Within PBE+D3(BJ), a two-dimensional structure of SbTaSe₄ in #8 (2 layers) is found to have a DOS within ~0.2 eV of EF of 0.302 states/eV per atom.
C_N (site 1 of 4) in Hf₅ZrN₆ in #10 (8.33% C) was studied in r2SCAN, where its unit-cell parameter a equals 5.564 Å, its b equals 3.205 Å, its unit cell dimension c equals 7.848 Å, its mean distance between the dopant and its 6 nearest neighbours equals 2.247 Å and its relative variation of the volume per atom equals 0.692 %.